{"compound": "cubic Zn₃MgSe₄", "space_group": "P-43m", "system": "tungsten incorporated on the magnesium sublattice, an ordered alloy", "method": "r2SCAN with HSE06 band edges", "remark": "such peaks were too low in GaN", "emission peak energy for radiative hole capture in charge state +1 [eV]": 1.10}
{"compound": "SiH₃F on the Ni/Si-terminated NiSi(010) surface (b < a < c setting)", "method": "detailed balance with unit sticking on optB88-vdW//rev-vdW-DF2", "remark": "the same calculation in rev-vdW-DF2 missed its lab check on binding energies", "lg(k_des/s⁻¹) at T = 200 °C": 8.6, "lg(k_des/s⁻¹) at T = 300 °C": 9.9, "lg(k_des/s⁻¹) at T = 400 °C": 10.9}
{"compound": "clean GaAs(110) surface", "system": "surface Ga atom (bonded to 3 As, and to O of the adsorbate; 0.5 Å below the adsorbate-free surface's top heavy atom; one of 2 alike) beside intact adsorbed Si(OEt)4, coverage 0.74 per nm²", "method": "HSE06 ΔSCF on r2SCAN+rVV10 geometries", "remark": "its lab check passed, but had no case like this", "Ga 2p3/2 CLS relative to the substrate component [eV]": 0.29}
{"compound": "reaction N2* → 2 N* on Si-terminated tetragonal WSi2(112) precovered with 14.5 Si per nm²", "system": "1.24 nm² cell", "method": "harmonic transition-state theory on RPBE//rev-vdW-DF2", "remark": "the surface itself rearranges; the layer rearranges into a lower form than its reference; an adsorbed state may be short-lived; the barrier may be far too high, as the path may not begin at the reactant's lowest pose; the search may have missed a lower arrangement of the layer", "log10 of the forward rate constant in s⁻¹ at 200 °C": -7.9, "log10 of the forward rate constant in s⁻¹ at 300 °C": -5.0, "log10 of the forward rate constant in s⁻¹ at 400 °C": -2.9}